At the HSE06 level, TiWN$_{2}$ [No. 156] shows a calculated band gap of 0.0 eV.